{"compound": "AlBAs2", "space_group": "P-4m2", "system": "(100) face, 5.5-Å-thick slab", "method": "DFT-LDA", "theoretical E_gap [eV]": 0.00}
{"compound": "HgZnS2", "space_group": "Pna21", "system": "(010) surface, 7.9 Å film", "method": "HSE", "theoretical E_gap [eV]": 2.61}
{"compound": "Cu3Ag2F8", "space_group": "C2/m", "system": "(110) face, 5.1-Å-thick slab", "method": "r²SCAN+rVV10", "theoretical E_gap [eV]": 1.06}
{"compound": "ZnSc2N", "space_group": "Cmcm", "method": "HSE", "theoretical E_gap [eV]": 0.00}
{"compound": "Ga2CuNi3Zr2", "space_group": "P3m1", "method": "HSE", "theoretical E_gap [eV]": 0.00}
{"compound": "MgLa2ZrO6", "space_group": "P21/c", "method": "GGA-PBEsol", "theoretical E_gap [eV]": 4.21}
{"compound": "GaAuS2", "space_group": "Cc", "method": "GGA-PBEsol", "theoretical E_gap [eV]": 1.00}
{"compound": "Y4Sb3Bi", "space_group": "I4/mmm", "method": "MGGAC", "theoretical E_gap [eV]": 0.00}
{"compound": "NbZnGa", "space_group": "P4/nmm", "system": "(100) surface, 5.5 Å film", "method": "HSE", "theoretical E_gap [eV]": 0.00}
{"compound": "AlHg2RbTe4", "space_group": "I222", "method": "DD-RSH-CAM", "theoretical E_gap [eV]": 2.21}
{"compound": "GaZnAg", "system": "thin (11-20)-oriented layer, thickness ~9 Å, Li replacing the outermost Ag atoms", "method": "GGA-PBEsol", "theoretical E_gap [eV]": 0.00}
{"compound": "Ti2SnN", "space_group": "R3m", "system": "(11-20) surface, 7.7 Å film", "method": "r²SCAN", "theoretical E_gap [eV]": 0.00}
{"compound": "Sr2AgZn", "space_group": "P4/mmm", "system": "(110) surface, 8.2 Å film", "method": "HSE12", "theoretical E_gap [eV]": 0.00}
{"compound": "RhNb", "space_group": "P21/m", "system": "(110) face, 9.5-Å-thick slab", "method": "GGA-PBEsol", "theoretical E_gap [eV]": 0.00, "experiment": "bulk RhNb (L1_0, P4/mmm): band gap = 0 eV (a metal, no gap)"}
{"compound": "MnAuCs2Br6", "space_group": "I4/mmm", "method": "HISS", "theoretical E_gap [eV]": 1.17}
{"compound": "t-ZrO2", "method": "HSE", "theoretical E_gap [eV]": 5.74, "experiment": "band gap = 5.8 eV (tetragonal)"}
{"compound": "CuFe4Hf5", "space_group": "P4/mmm", "system": "(101) face, 12.1-Å-thick slab", "method": "r²SCAN", "theoretical E_gap [eV]": 0.00}
{"compound": "FeP4", "system": "thin (110)-oriented layer, approximately 9 Å thick", "method": "DFT-LDA", "theoretical E_gap [eV]": 0.52}
{"compound": "La2OSe2", "space_group": "Cmc21", "system": "(110) face, 12.0-Å-thick slab", "method": "HISS", "theoretical E_gap [eV]": 2.57}
{"compound": "MnMgF4", "space_group": "C2/c", "method": "r²SCAN", "theoretical E_gap [eV]": 3.41}
{"compound": "AlCoRuTi", "space_group": "F-43m", "system": "(110) face, 4.2-Å-thick slab", "method": "r²SCAN+rVV10", "theoretical E_gap [eV]": 0.00}
{"compound": "FeNbGe", "space_group": "Pnma", "system": "(100) face, 12.5-Å-thick slab", "method": "GGA-PBEsol", "theoretical E_gap [eV]": 0.00}
{"compound": "WRu2Si", "space_group": "P4/mmm", "method": "r²SCAN", "theoretical E_gap [eV]": 0.00}
{"compound": "ZnIr2Zr", "space_group": "Fm-3m", "system": "(110) face, 8.9-Å-thick slab", "method": "r²SCAN+SOC", "theoretical E_gap [eV]": 0.00}